DFT results

With transition-state theory on HSE06-D3(BJ)//r²SCAN+rVV10, we obtain for the reaction [C8H17O3P]H* + HfCp(NMe2)3 → [C8H17O3P]Hf(C5H5)(NMe2)2* + HNMe2 (HfCp(NMe2)3 = (cyclopentadienyl)tris(dimethylamido)hafnium) at a full inhibitor layer of octylphosphonic acid (bound by OctPO3H2 + OH* → PC8H18O3* + H2O; 4.1 per nm²) on amorphous SiO2 with 4.1 OH per nm² (1.45 nm² cell, gas at 10 Pa) (remark: not checked against measurements; from a constrained structure, not a true saddle; one patch of a glass that a learned potential made; the final products' energy is unknown; the slab has a lower form; with estimated vibrations) a log10(r_net / s⁻¹) per site at 150 °C, competing reactions neglected of -58.1, a log10(r_net / s⁻¹) per site at 250 °C, competing reactions neglected of -48.0 and a log10(r_net / s⁻¹) per site at 350 °C, competing reactions neglected of -41.1. With r²SCAN+rVV10, we obtain for the reaction ZrCp(NMe2)3 → Zr(C5H5)(NMe2)2* + NMe2* (ZrCp(NMe2)3 = (cyclopentadienyl)tris(dimethylamido)zirconium) at a full inhibitor layer of (dimethylamino)trimethylsilane (bound by SiMe3(NMe2) → SiC5H14N* + ½ H2; 2.0 per nm²) on clean W(110) (surface cell area 1.48 nm²) (remark: not checked against measurements; a product has no bond to the surface, and might desorb; the inhibitors move aside, over an unknown barrier) a reaction energy with the products still adsorbed, referenced to the separated reactants of 0.57 eV. Calculations on the reaction ZnEt2 → ZnEt* + Et* (ZnEt2 = diethylzinc) on amorphous HfO2 with 6.7 OH per nm² (1.19 nm² cell) with ωB97M-V//r²SCAN+rVV10 (remark: r2SCAN+rVV10 missed its lab check on barriers; one patch of a glass that a learned potential made) yield a transition-state energy relative to the adsorbed state of 0.56 eV and a transition-state energy relative to the separated reactants of -0.53 eV. Calculations on the reaction C4H7O2* + H2 → nPrCOOH + H* at a full inhibitor layer of butanoic acid (bound by nPrCOOH → C4H7O2* + ½ H2; 6.1 per nm²) on clean Cu(111) (surface cell area 1.48 nm²) with r²SCAN+rVV10 (remark: this method missed its lab check on layers' densities and losses) yield a transition-state energy relative to the adsorbed state of 0.72 eV, a transition-state energy relative to the separated reactants of 0.61 eV, a reaction energy with the products still adsorbed, referenced to the separated reactants of -0.09 eV, a ΔE_rxn (separated reactants → separated products) of 0.55 eV and a desorption energy E_des of the gas-phase product of 0.65 eV. Calculations on the reaction AlH3(NMe3) → AlH3* + NMe3* (AlH3(NMe3) = trihydrido(trimethylamine)aluminium) at a full inhibitor layer of butanethiol (bound by BuSH → C4H9S* + ½ H2; 5.6 per nm²) on clean TiN(100) (supercell area 1.78 nm², p_gas = 10 Pa) with transition-state theory on r²SCAN+rVV10 (remark: not checked against measurements; from a constrained structure, not a true saddle; the inhibitors move aside, over an unknown barrier; the reference layer relaxed to a lower form; with estimated vibrations) yield a lg(A/s⁻¹) for the forward reaction of the adsorbed reactant, T = 250 °C of 12.5 and a log10 of the surface reaction rate constant relative to the adsorbed state, k in s⁻¹, T = 250 °C of -30.6. Calculations on the reaction Ru(tmm)(CO)3 → Ru(tmm)(CO)2* + CO* (Ru(tmm)(CO)3 = tricarbonyl(trimethylenemethane)ruthenium) at a full inhibitor layer of (3-aminopropyl)triethoxysilane (bound by APTES → SiC9H22NO3* + ½ H2; 1.3 per nm²) on clean Ru(0001) (supercell area 1.57 nm², p_gas = 10 Pa) with transition-state theory on optB88-vdW//r²SCAN+rVV10 (remark: not checked against measurements; from a constrained structure, not a true saddle; the inhibitors move aside, over an unknown barrier; the rate leaves out the wait in a deeper state, so may be far too fast; the top may be a constrained point on the way into the layer; with estimated vibrations) yield a log10(r_net / s⁻¹) per site at 150 °C, competing reactions neglected of 0.1, a log10(r_net / s⁻¹) per site at 250 °C, competing reactions neglected of -0.3 and a log10(r_net / s⁻¹) per site at 350 °C, competing reactions neglected of -0.4.